Simulation summary

Task: estimate the DFT (PBEsol) result for the scandium indium sulfide Sc2InS (P6_3/mmc, #194).
Answer: density of states within about 0.4 eV of the Fermi level 0.529 states/eV per atom

Q: What does DFT (PBEsol) give for the niobium tungsten carbide Nb2W2C3 (C2/m, #12)?
A: The density of states within about 0.4 eV of the Fermi level is 0.397 states/eV per atom.

Task: estimate the HSE06+D3(BJ) result for Hf4S2Se5Te (P3m1, #156).
Answer: density of states within about 0.4 eV of the Fermi level 0.124 states/eV per atom

Q: What does DFT (r2SCAN) give for ZrTiIr6 (Fm-3m) (1 + 1 superlattice)?
A: The density of states within about 0.4 eV of the Fermi level is 0.710 states/eV per atom.

Q: What does BLYP give for Al3SbTe2 (I4/mmm)?
A: The density of states within about 0.4 eV of the Fermi level is 0.313 states/eV per atom.

Q: What does hybrid DFT (HSE06) give for CaIrPtSiGe (P2_1/m, #11) (superlattice, 2/2 stacking)?
A: The density of states within about 0.4 eV of the Fermi level is 0.271 states/eV per atom.

Q: What does DFT (PBEsol) give for intermetallic Sc4Ag2MgCu (Amm2, #38) (superlattice, 1/1 stacking)?
A: The density of states within about 0.4 eV of the Fermi level is 0.938 states/eV per atom.

Task: estimate the LDA+U result for intermetallic TmCd3 (Pm-3m, #221).
Answer: density of states within about 0.4 eV of the Fermi level 1.528 states/eV per atom, spin polarisation near the Fermi level -62.39 % and largest spin moment on one atom 1.171 μB

Task: estimate the v2-sregTM result for intermetallic Gd2NiZn3 (Pmm2, #25).
Answer: density of states within about 0.4 eV of the Fermi level 0.757 states/eV per atom, spin polarisation near the Fermi level 3.55 % and largest spin moment on one atom 6.898 μB

Q: What does rev-vdW-DF2 give for intermetallic VMo2 (P-3m1, #164)?
A: The density of states within about 0.4 eV of the Fermi level is 0.615 states/eV per atom.

Task: estimate the r2SCAN+rVV10 result for intermetallic Pd6AlIn (R-3m, #166) (superlattice, 2/2 stacking).
Answer: density of states within about 0.4 eV of the Fermi level 0.724 states/eV per atom

Q: What does GAM give for Sr2Zn2In4SnPb (P4mm, #99) (superlattice, 1/1 stacking) (remark: doubtful: the k-mesh, or the interpolation on it, may be too coarse)?
A: The density of states within about 0.4 eV of the Fermi level is 0.379 states/eV per atom.

Q: What does DFT (PBEsol) give for the lanthanum yttrium carbide LaYC4 (P4/nmm, #129) (superlattice, 2/2 stacking)?
A: The density of states within about 0.4 eV of the Fermi level is 0.298 states/eV per atom.

Q: What does r2SCAN-L give for the yttrium silver silicide YAgSi (P6_3/mmc, #194)?
A: The density of states within about 0.4 eV of the Fermi level is 0.378 states/eV per atom.

Q: What does r2SCAN+D3(BJ) give for the hafnium germanide HfGe (Pnma, #62)?
A: The density of states within about 0.4 eV of the Fermi level is 0.256 states/eV per atom.

Q: What does DFT (r2SCAN) give for intermetallic YScAu2Cd2 (P4mm, #99) (superlattice, 4/4 stacking)?
A: The density of states within about 0.4 eV of the Fermi level is 0.474 states/eV per atom.

Task: estimate the LAK result for HfNbSeSTe2 (P3m1, #156) (superlattice, 1/1 stacking).
Answer: density of states within about 0.4 eV of the Fermi level 0.462 states/eV per atom

Task: estimate the DFT (PBEsol) result for intermetallic Hf2Ir3 (I4/mmm, #139).
Answer: density of states within about 0.4 eV of the Fermi level 0.763 states/eV per atom

Q: What does TPSS give for CaRhSiN (P4/nmm, #129)?
A: The density of states within about 0.4 eV of the Fermi level is 0.175 states/eV per atom.

Q: What does AM05 give for Zr2TeSe (P2_1/c, #14) (superlattice, 2/2 stacking)?
A: The density of states within about 0.4 eV of the Fermi level is 0.464 states/eV per atom.

Task: estimate the hybrid DFT (HSE06) result for U2CuNiP4 (P-4m2) (1 + 1 superlattice).
Answer: density of states within about 0.4 eV of the Fermi level 0.211 states/eV per atom, spin polarisation near the Fermi level 34.02 % and largest spin moment on one atom 1.792 μB

Task: estimate the DFT (r2SCAN) result for B2 PdAl (Pm-3m, #221).
Answer: density of states within about 0.4 eV of the Fermi level 0.302 states/eV per atom

Q: What does DFT (r2SCAN) give for intermetallic Ti3Pb (Pm-3n, #223) (remark: doubtful: the cells may be in different spin or electronic states, so their differences needn't come from the stated change)?
A: The density of states within about 0.4 eV of the Fermi level is 0.792 states/eV per atom.

Q: What does WC give for yttrium nickel borocarbide (I4/mmm, #139)?
A: The density of states within about 0.4 eV of the Fermi level is 0.427 states/eV per atom.